Computed values

Calculations on a neutral tantalum-on-molybdenum antisite in Mo2 S8 Ta1 V1 (Imm2, No. 44) (24-atom supercell) with r2SCAN+D3(BJ) yield a density of states within about 0.4 eV of the Fermi level of 0.258 states/eV per atom, a spin polarisation near the Fermi level of -17.29 %, a net spin moment of the cell of 3.879 μB and a largest spin moment on one atom of 1.258 μB.

Calculations on Al3 Ge2 Rh1 Y3 (P-62m, No. 189) with GGA-PBEsol yield a density of states within about 0.4 eV of the Fermi level of 0.301 states/eV per atom.

Calculations on a neutral P interstitial in La3PSe2 (C2/m) (36-atom cell) with r²SCAN yield a density of states within about 0.4 eV of the Fermi level of 0.427 states/eV per atom.

With HSE, we obtain for Sn substituting for Al (4-fold site) in Ba5InAl5 (P-6m2) (1 in 15) a density of states within about 0.4 eV of the Fermi level of 0.523 states/eV per atom.

With SG4, we obtain for La5Ga2Sn (I4/mcm) a density of states within about 0.4 eV of the Fermi level of 1.192 states/eV per atom.

Calculations on As1 Ba1 P1 Ru2 (I4mm, No. 107) with GGA-PBEsol yield a density of states within about 0.4 eV of the Fermi level of 0.376 states/eV per atom.

With SCAN, we obtain for La2 P2 Pd1 Pt1 (P-6m2, No. 187) a density of states within about 0.4 eV of the Fermi level of 0.310 states/eV per atom.

Calculations on a neutral Ag vacancy in BaAgAlH6 (F-43m) (36-atom cell) with vdW-DF yield a density of states within about 0.4 eV of the Fermi level of 0.102 states/eV per atom.

Calculations on Al2 La1 Y1 (P4/mmm, No. 123) with HISS yield a density of states within about 0.4 eV of the Fermi level of 0.336 states/eV per atom.

With GGA-PBEsol, we obtain for a neutral carbon vacancy defect (next to 2 Hf and 4 Ti) in C2 Hf2 N3 Ti3 (Imm2, No. 44) (50-atom supercell) a density of states within about 0.4 eV of the Fermi level of 0.339 states/eV per atom.

With GGA-PBEsol, we obtain for an antimony atom occupying a germanium lattice site (site 2 of 3) in Ge3 Nb2 Si5 W2 (Pmm2, No. 25) (substitution level 1/6) a density of states within about 0.4 eV of the Fermi level of 0.277 states/eV per atom.

With r²SCAN, we obtain for a neutral ruthenium-on-cobalt antisite (next to 4 Co, 4 Ru and 4 Ta) in Co3 Ru3 Ta2 (P4mm, No. 99) (32-atom supercell) a density of states within about 0.4 eV of the Fermi level of 1.012 states/eV per atom.